First-principles data

## HgTl$_{2}$S$_{2}$ (#12)
r2SCAN results
formation energy from the elements: -0.3 eV per atom

## PbCdC$_{2}$O$_{6}$ (#148)
r2SCAN results
formation energy from the elements: -1.5 eV per atom

## PtMgBaK$_{2}$ (#129)
r2SCAN results
formation energy from the elements: -0.4 eV per atom

## NbKOCl$_{4}$ (#5)
r2SCAN+rVV10 results
formation energy from the elements: -2.1 eV per atom

## PdSeS (P21/c)
r2SCAN+rVV10 results
formation energy from the elements: -0.3 eV per atom

## AgTcZr$_{2}$ (#225)
PBE results
formation energy from the elements: -0.2 eV per atom

## AuThGe (#187)
r2SCAN results
formation energy from the elements: -0.8 eV per atom

## RhCo$_{2}$Ti (#123)
r2SCAN results
formation energy from the elements: -0.4 eV per atom

## HgBaSbH (#129)
r2SCAN+rVV10 results
formation energy from the elements: -0.6 eV per atom

## BePd$_{2}$Si (#225)
r2SCAN results
formation energy from the elements: -0.5 eV per atom

## SnIn$_{4}$ (#166)
r2SCAN+rVV10 results
formation energy from the elements: 0.0 eV per atom

## Tl$_{4}$LiF$_{5}$ (#87)
r2SCAN results
formation energy from the elements: -2.1 eV per atom

## klockmannite CuSe (P63/mmc)
r2SCAN+rVV10 results
formation energy from the elements: -0.2 eV per atom
lab value: formation enthalpy = -39.5 kJ/mol, or -0.205 eV/atom (298 K)

## YBrF (#166)
optB86b-vdW results
formation energy from the elements: -2.6 eV per atom

## TcOsAl2 (P4/mmm)
PBEsol results
formation energy from the elements: -0.4 eV per atom

## LiCeBr5 (I-4)
r2SCAN+rVV10 results
formation energy from the elements: -1.7 eV per atom